Computed values

With HSE06 hybrid DFT, we obtain for F on O's site in amorphous Ga-Zn oxide (Ga:Zn = 1:5) (mean over 4 sites with 1 Ga + 3 Zn around the replaced O) (remark: a learned potential made the glass; not checked against measurements; some of its traps are shallow in r2SCAN, and may ionise in a larger cell) a trap depth E<sub>c</sub> − E<sub>t</sub> (1+/1-) of -0.32 eV.

Calculations on a surface O atom (bonded to H and Si, and to Hf of the adsorbate; 0.6 Å below the adsorbate-free surface's top heavy atom) beside the adsorbed product of the step O-H* + (O)2Hf(NEtMe)2* → (O)3Hf(NEtMe)* + HNEtMe (earlier: Hf(NEtMe)4 binds at O-H and loses NEtMe as HNEtMe, then the grafted group loses NEtMe as HNEtMe to another O-H) on non-crystalline SiO<sub>2</sub> carrying 4.1 OH per nm² of surface (adsorbed at an areal density of 0.69/nm²) with HSE06 ΔSCF on r2SCAN+rVV10 geometries (remark: its lab check passed, but had no case like this; one small patch, and a learned potential made the glass; the surface is metastable, as it has a lower form; the product may have lower forms) yield an O 1s binding energy (referenced to the vacuum level of the adsorbate-free surface, calibrated to one measured line) of 539.32 eV and an oxygen 1s core-electron binding energy shift (ΔCEBE) from the same level in the substrate of 1.15 eV.